{"compound": "orthorhombic V₃HfO₈", "space_group": "Immm, no. 71", "method": "r²SCAN", "remark": "doubtful: the cell and its end members may not have kept one structure", "alloy formation enthalpy from the P42/mnm parent compounds VO₂ and HfO₂ [meV/atom]": 56.13}
{"compound": "orthorhombic VHf₃O₈", "space_group": "Immm, no. 71", "method": "GGA-PBEsol", "remark": "doubtful: the cell and its end members may not have kept one structure", "alloy formation enthalpy from the P42/mnm parent compounds VO₂ and HfO₂ [meV/atom]": 70.35}
{"compound": "HfVO4", "space_group": "I41md", "method": "r²SCAN", "remark": "doubtful: the cell and its end members may not have kept one structure", "alloy formation enthalpy from the P42/mnm parent compounds VO₂ and HfO₂ [meV/atom]": 71.69}